| compound | case | method | remark | result |
|---|---|---|---|---|
| amorphous Si4O5N2 | reaction Si-N + HBr → Si-Br + H-N of one molecule with one Si-N bond, at one 1.73 Å bond picked as typical, with the attacked Si bonded to 3 O and 1 N, and the leaving N to 3 Si at angles of 111° and 117° to the bond, with the molecule beside it, before it reacts | r²SCAN+rVV10 | a learned potential made the glass | distance from the attacked Si to the leaving N 1.73 Å; distance from the attacked Si to the molecule's Br 4.74 Å; distance from the molecule's Br to the transferred H 1.44 Å; distance from the leaving N to the transferred H 5.97 Å |
| amorphous SiBCN with 8% H (modelled as Si28B24N54C8H10) | reaction Si-N + CH3OH → Si-OCH3 + H-N of one molecule with one Si-N bond, at one 1.77 Å bond picked for a low transition state, with the attacked Si bonded to 3 N and 1 C, and the leaving N to 1 H, 1 B and 1 Si at angles of 108° and 146° to the bond, with the molecule beside it, before it reacts | r²SCAN+rVV10 | the glass is a bond-switching model; other bonds change too | distance from the attacked Si to the leaving N 2.02 Å; distance from the attacked Si to the molecule's O 1.96 Å; distance from the molecule's O to the transferred H 0.98 Å; distance from the leaving N to the transferred H 3.01 Å |
| silicon-rich amorphous SiN:H containing 13 at.% hydrogen (modeled as Si52N56H16) | reaction Si-N + HBr → Si-Br + H-N of one molecule with one Si-N bond, at one 1.78 Å bond picked for a low transition state, with the attacked Si bonded to 3 N and 1 Si, and the leaving N to 3 Si at angles of 103° and 113° to the bond, with the molecule beside it, before it reacts | r²SCAN+rVV10 | the glass is a bond-switching model | distance from the attacked Si to the leaving N 1.79 Å; distance from the attacked Si to the molecule's Br 3.66 Å; distance from the molecule's Br to the transferred H 1.46 Å; distance from the leaving N to the transferred H 2.02 Å |